First-principles data

r²SCAN+rVV10 predicts that LaGeBi (Cmcm) has a R(450 nm) of 49 %, a R(550 nm) of 47 %, a R(633 nm) of 50 % and a R(650 nm) of 51 %.
r²SCAN predicts that tetragonal YCu<sub>4</sub>Au<sub>8</sub> (#139) has a R(450 nm) of 51 %, a R(550 nm) of 58 %, a R(633 nm) of 73 % and a R(650 nm) of 75 %.
r²SCAN gives cubic MnNiCuGa (#216) a R(450 nm) of 42 %, a R(550 nm) of 42 %, a R(633 nm) of 48 % and a R(650 nm) of 51 %.
r²SCAN+rVV10 gives orthorhombic GaSbS (#36) a R(450 nm) of 33 %, a R(550 nm) of 46 %, a R(633 nm) of 57 % and a R(650 nm) of 60 %.